At the MACE-MPA-0 (machine-learned potential) level, Ag replacing Pt (AgPt) in intermetallic ZrMnPt2 (I4/mmm, #139) (site fraction 1/16) shows a substitution energy E_sub of 1.7 eV.
According to PBE0-1/3, Mo replacing Zn (MoZn) in stannite Cu2ZnSiTe4 (I-42m, #121) (site fraction 1/4) (remark: doubtful: the moment doesn't fit the electron count, so bands are partly filled on this k-mesh) has a calculated E_LUMO − E_HOMO of 0.000 eV, a net spin magnetisation per cell of 2.25 Bohr magnetons and a largest local magnetic moment (spin contribution) of 1.979 Bohr magnetons.
At the DFT (PBEsol) level, a (11-20)-oriented 2H-YCuO2 surface (7.0 Å thick film) shows a calculated VBM–CBM gap of 2.0 eV. Experimentally, bulk YCuO2 (phase not stated) has an optical gap of 3.5 eV.
At the DFT (r2SCAN) level, Na replacing Cr (NaCr) in cubic CrN (site fraction 1/16) (remark: not the ground state) shows a DOS within ~0.4 eV of EF of 0.475 states/eV per atom, a spin polarization near the Fermi level of 86.63 % and a largest local magnetic moment (spin contribution) of 2.839 Bohr magnetons.
According to DFT-LDA, titanium tantalum platinum sulfide (TiTaPtS6) (P1, #1) (remark: doubtful: the cells may differ in a second way, such as a distortion that only some of them made, so their differences needn't come from the stated change) has a DOS within ~0.4 eV of EF of 0.430 states/eV per atom.
According to hybrid DFT (HSE06), the (11-20) surface of Ti2CSb (R-3m) (4.8 Å film) has a work function φ of 4.1 eV.
At the r²SCAN+D3(BJ) level, a 2D sheet of ordered In0.25Ga0.75Se (Cm, #8) (N = 2 layers) (remark: doubtful) shows an ionization potential (IP) of 5.9 eV.
At the hybrid DFT (HSE06) level, S replacing O (SO) (next to 1 Mg and 3 Ti) in karrooite (MgTi2O5) (Cmcm, #63) (site fraction 1/30) shows a calculated largest energy gap near the Fermi level of 3.519 eV and a calculated E_LUMO − E_HOMO of 3.519 eV. When undoped MgTi2O5 (pseudobrookite, Cmcm) is measured, the band gap is 3.4 eV.
According to hybrid DFT (HSE06), AgGaSTe (I212121) has a calculated largest energy gap near the Fermi level of 1.573 eV and a calculated E_LUMO − E_HOMO of 1.573 eV.
At the DFT (r2SCAN) level, Cd replacing In (CdIn) (site 2 of 2) in sodium scandium indium chloride (NaScIn2Cl6) (R3, #146) (site fraction 1/8) shows a net spin magnetisation per cell of 1 Bohr magnetons and a largest local magnetic moment (spin contribution) of 0.496 Bohr magnetons.
According to DFT (r2SCAN), a neutral Cl vacancy in Rb2GeClBr3 (Immm) (35-atom cell) has a net spin magnetisation per cell of 1 Bohr magnetons and a largest local magnetic moment (spin contribution) of 0.128 Bohr magnetons.
At the HSE12s level, the (11-20) surface of NiAs-type MgTe (P63/mmc) (12.5 Å film) shows an E_vac − E_CBM of 3.9 eV.
At the DFT (PBEsol) level, S replacing N (SN) (site 3 of 4) in Hf5Zr2C3N4 (Cm, #8) (site fraction 1/12) shows a DOS within ~0.4 eV of EF of 0.252 states/eV per atom.
According to SevenNet-l3i5+D3(BJ) (machine-learned potential), zirconium platinum sulfide (ZrPt2S6) (C2/m, #12) has an incompressibility of 55 GPa.
According to DFT-LDA, Au substituting for Mg in NaMgIrH6 (F-43m) (1 in 4) (remark: doubtful: the smearing may have much effect on the result) has a net spin magnetisation per cell of 0.002 Bohr magnetons and a largest local magnetic moment (spin contribution) of 0.001 Bohr magnetons.
According to hybrid DFT (HSE06), magnesium tantalum nitride (Mg2TaN3) (Cmc2_1, #36) has a calculated lowest direct bandgap of 4.391 eV.
At the DFT (PBEsol) level, GeO2 (C2/m) shows an incompressibility of 187 GPa. Experiment gives GeO2 (argutite, P42/mnm) a bulk modulus of 258 GPa (isothermal).
At the DFT (r2SCAN) level, a neutral H interstitial (H_i) in calcium lanthanum telluride (Ca6LaTe8) (I4/mmm, #139) (30 atoms per supercell, pure elements as reference) shows a ΔEf of 0.1 eV.
At the DFT (PBEsol) level, a neutral Al vacancy (VAl) in intermetallic TaPd5Al (P4/mmm, #123) (28 atoms per supercell) shows a DOS within ~0.4 eV of EF of 0.217 states/eV per atom.
According to TASK, GeSi3C3Sn (P1, #1) has a DOS within ~0.4 eV of EF of 0.102 states/eV per atom.
According to r²SCAN+D3(BJ)-ATM, Zn2CdInGa2 (P4mm) has a DOS within ~0.4 eV of EF of 0.342 states/eV per atom.
At the DFT (PBEsol) level, TaSi2C3 (P3m1, #156) shows a calculated VBM–CBM gap of 0.0 eV.
At the DFT (PBEsol) level, a neutral Cr vacancy (VCr) in cerium chromium manganese oxide (CeCr4Mn3O12) (Im-3, #204) (40 atoms per supercell) (remark: not the ground state) shows a mean radial shift ⟨Δr⟩ of the defect's first neighbours (negative if inward) of 0.091 Å and a largest displacement magnitude among host-lattice atoms of 0.311 Å.
According to PET-OMat-S (machine-learned potential), a neutral Nb-on-Ge antisite (NbGe) in niobium platinum germanide (Nb6PtGe) (Pm-3, #200) (32 atoms per supercell, pure elements as reference) has a ΔEf of 1.0 eV.